Calculated properties

Crystal	Space group	Functional	Result
MnSnF₄	C2	r2SCAN+U+rVV10	electron mass within layers 0.91 m_e; electron density of states mass 3.7 m_e; effective density of conduction states at 300 K 1.8e+20 per cm³; distance to the next conduction band of its spin 0.18 eV; distance to the conduction bottom of the other spin 0.01 eV; hole mass 3.9 m_e
ZrTiNi2Sn2	Pm	DFT-r2SCAN	hole mass (along b) 1.1 m_e; hole mass (at 10° from [10−1]) 1.1 m_e; hole mass (at 14° from [101]) 1.2 m_e
PbCrPaO₆	P312	r2SCAN shifted to the HSE06 gap	onset of direct absorption at 1 per μm 3.37 eV; computed onset above band gap 0.51 eV; onset of direct absorption at 10 per μm 3.60 eV; direct absorption at 589 nm 0.00 per μm; efficiency of an ideal solar cell 0.5 μm thick by direct absorption 1.9 %
Zr₆IrGa₂	P6̄2m	DFT-r2SCAN	energy of formation -0.6 eV/atom
CsReH₂Br₈	C2/m	r2SCAN+rVV10	field gradient Vzz (Cs) 5.80 ×10²¹ V/m²; field gradient's asymmetry (Cs) 0.81; quadrupole coupling size (Cs) 0.481 MHz; highest NQR line (Cs) 0.096 MHz; field gradient Vzz (Re) 8.44 ×10²¹ V/m²; field gradient's asymmetry (Re) 0.98
AgSnIrS₃	Cmcm	DFT-r2SCAN	reflectance (450 nm) 36 %; reflectance (550 nm) 41 %; reflectance (633 nm) 36 %; reflectance (650 nm) 37 %
RbAlF4	P4/mbm	r2SCAN shifted to the HSE06 gap	onset of direct absorption at 1 per μm 9.99 eV; computed onset above band gap 0.46 eV; onset of direct absorption at 10 per μm 10.73 eV; direct absorption at 589 nm 0.00 per μm; efficiency of an ideal solar cell 0.5 μm thick by direct absorption 0.0 %
Ir₂TaAl	I4/mmm	DFT-r2SCAN	nearest neighbours (Ir–Al) 2.73 Å; nearest neighbours (Ir–Ta) 2.73 Å